- GaAs, defect pair of substitutional C on the As site and antisite Ga on the As sublattice, charge 0, spin 1/2, about Cs symmetry, nucleus: As with 4 Ga at 2.45 to 2.47 Å, 4.02 Å from the atom with the most spin, mean of 2 alike: HSE06 (remark: probably depends on the cell's size; the isotropic part lacks core polarization; in a test radical the isotropic part was over 25% off the all-electron value) ⁷⁵As principal hyperfine coupling constant of smallest magnitude 6.99 MHz, ⁷⁵As principal hyperfine coupling constant of intermediate magnitude 9.34 MHz, principal HFCC A(⁷⁵As), greatest in magnitude 80.1 MHz
- 4H-SiC, defect pair of substitutional As on the Si site and substitutional B on the C site, 4H polytype, charge +1, spin 1/2, on the quasi-cubic site of C and the quasi-cubic site of Si, about C1 symmetry, nucleus: As with 3 C at 1.93 Å and 1 B at 1.94 Å, part of the defect, 1.94 Å from the atom with the most spin: HSE06 (remark: probably depends on the cell's size; the isotropic part lacks core polarization; in a test radical the isotropic part was over 25% off the all-electron value) ⁷⁵As principal hyperfine coupling constant of smallest magnitude -44.0 MHz, ⁷⁵As principal hyperfine coupling constant of intermediate magnitude -46.4 MHz, principal HFCC A(⁷⁵As), greatest in magnitude -49.7 MHz